First-principles data

Q: What does optB86b-vdW give for KRu₁₁O₄₄(BrO₃) (P1, No. 1)?
A: The density is 3.49 g/cm³ and the signed distance to the hull of all other phases (positive above) is 42 meV/atom.

Task: estimate the r2SCAN+rVV10 result for potassium hexafluoroosmate(V) (R3̄, No. 148).
Answer: bulk modulus 26 GPa

Q: What does r2SCAN+rVV10 give for Ti2MoTe2S4 (P21/m)?
A: The magnetization M is 0.00 μ_B/atom.

Q: What does PBEsol give for La₅RhTe₄ (P4/nmm, No. 129)?
A: The density is 6.90 g/cm³, the signed distance to the hull of all other phases (positive above) is 58 meV/atom and the DOS at the Fermi level is 0.66 per eV per atom.